DFT results

[DFT (r2SCAN)] Y3Ni6Zn5 in Immm: absorption cross section per unit volume of a small sphere in water from 400 to 700 nm = 19 μm²/μm³, absorption cross section per unit volume of a small sphere in water from 700 to 1350 nm = 4.9 μm²/μm³
[DFT (r2SCAN)] LaIr5Si2 in Immm: absorption cross section per unit volume of a small sphere in water from 400 to 700 nm = 15 μm²/μm³, absorption cross section per unit volume of a small sphere in water from 700 to 1350 nm = 5.0 μm²/μm³
[DFT (r2SCAN)] Y3Ir2Sn3 in Cmcm: absorption cross section per unit volume of a small sphere in water from 400 to 700 nm = 16 μm²/μm³, absorption cross section per unit volume of a small sphere in water from 700 to 1350 nm = 7.1 μm²/μm³
[DFT (r2SCAN)] Mg8Au in I4/mmm: absorption cross section per unit volume of a small sphere in water from 400 to 700 nm = 5.8 μm²/μm³, absorption cross section per unit volume of a small sphere in water from 700 to 1350 nm = 1.9 μm²/μm³